Calculated properties

When the (110) surface plane of Co₂Cu₂Al (Imm2, orthorhombic) (slab thickness = 8.3 Å) is calculated with PET-OMat-S (machine-learned potential), the surface energy is 1.54 J/m2.
We ran PET-MAD-S 1.6 (machine-learned potential) on the (112̄0) surface plane of ZrWC (P3m1, trigonal) (slab thickness = 4.7 Å) and found that its surface energy is 2.87 J/m2.
We ran EAM (force field) on the (0001) surface plane of epsilon-iron (slab thickness = 7.7 Å) and found that its surface energy is 2.27 J/m2. When Fe (phase not stated) is measured, the mean surface energy is 1.915 J/m² (at high temperature, in vacuum or inert gas, zero creep).
We ran LDA on the (010) surface plane of AlGaAs₂ (Cm, monoclinic) (slab thickness = 7.9 Å) and found that its surface energy is 0.76 J/m2.
We ran MACE-MPA-0 (machine-learned potential) on the (110) surface plane of Ni₃In₂Bi₂ (C2/m, monoclinic) (slab thickness = 7.9 Å) and found that its surface energy is 0.75 J/m2.
When the (112̄0) surface plane of ZnSiSe₃ (R3c, rhombohedral) (slab thickness = 6.5 Å) is calculated with MACE-MPA-0 (machine-learned potential) (remark: doubtful: the cells may differ in a second way, such as a distortion that only some of them made, so their differences needn't come from the stated change), the surface energy is -0.04 J/m2.
When the (100) surface plane of ZrCuSi₂ (P4/nmm, tetragonal) (slab thickness = 5.5 Å) is calculated with RPBE (remark: doubtful: it includes the strain energy of another functional's geometry), the surface energy is 1.75 J/m2.
When the (101̄0) surface plane of epsilon-tantalum nitride (P6̄2m, hexagonal) (slab thickness = 7.4 Å) is calculated with revPBE (remark: doubtful: it includes the strain energy of another functional's geometry), the surface energy is 2.59 J/m2.
When the (100) surface plane of TiNiGe (Pnma, orthorhombic) (slab thickness = 6.2 Å) is calculated with PET-OMat-S (machine-learned potential), the surface energy is 1.91 J/m2.
When the (110) surface plane of MnCoSb₄ (P2/m, monoclinic) (slab thickness = 5.7 Å) is calculated with PBEsol, the surface energy is 0.75 J/m2.
When the (010) surface plane of silica (SiO₂) (Pna2₁, orthorhombic) (slab thickness = 14.1 Å) is calculated with BKS (force field) (remark: doubtful), the surface energy is 2.80 J/m2. Experiment gives SiO2 (amorphous) a mean surface energy of 0.259 J/m² (296 K, surface enthalpy, dried precipitated silica gel, heat of solution calorimetry).
We ran revPBE+D3(BJ) on the (11-20) surface of rhombohedral LaGaO3 (R-3c) (8.3 Å film) (remark: doubtful: it includes the strain energy of another functional's geometry) and found that its surface energy is 1.60 J/m2.